Computed values

According to DFT (LDA), H2Br3 [Fdd2] (remark: doubtful) has a formation energy of -0.2 eV per atom. At the DFT-PBEsol level, tetragonal LiYS2 [P4/mmm, tetragonal] shows a formation energy of -1.8 eV per atom. At the DFT-PBEsol level, BiAlF6 [R-3] shows a formation energy of -3.0 eV per atom. According to revTPSS, cubic KYRuH6 [F-43m, cubic] has a formation energy of -0.4 eV per atom. According to TM, trigonal SrLa3Al8 [P3m1, trigonal] has a formation energy of -0.4 eV per atom. According to DFT-PBEsol, triclinic Ti5Cr [P-1, triclinic] has a formation energy of 0.1 eV per atom. According to DFT-PBEsol, tetragonal TiNb2Si2 [P4/mbm, tetragonal] has a formation energy of -0.8 eV per atom. At the BEEF-vdW level, Ti2Te [P63/mmc] shows a formation energy of -0.2 eV per atom. According to hybrid DFT (HSE06), monoclinic Ca2S5O [C2, monoclinic] has a formation energy of -1.0 eV per atom. At the MS-PBEl level, orthorhombic Mg2ZnCd2O5 [Imm2, orthorhombic] shows a formation energy of -1.7 eV per atom. According to optB86b-vdW, tetragonal V8MoWAl2 [I4/mmm, tetragonal] (remark: doubtful: it includes the strain energy of another functional's geometry) has a formation energy of -0.1 eV per atom. At the SCAN level, cubic Rb2CaZnF6 [Fm-3m, cubic] (remark: doubtful: it includes the strain energy of another functional's geometry) shows a formation energy of -3.3 eV per atom. According to DFT-PBEsol, tetragonal TaSc2Ru3 [P4/mmm, tetragonal] has a formation energy of -0.6 eV per atom. At the SevenNet-l3i5 (machine-learned potential) level, monoclinic In6BiSbTe4 [C2/m, monoclinic] shows a formation energy of -0.2 eV per atom. According to DFT (LDA), HfZrRu2As2 [P-4m2] (remark: doubtful: it includes the strain energy of another functional's geometry) has a formation energy of -0.5 eV per atom. According to BEEF-vdW, tetragonal NbIr5Al4 [P4/mmm, tetragonal] has a formation energy of -0.9 eV per atom.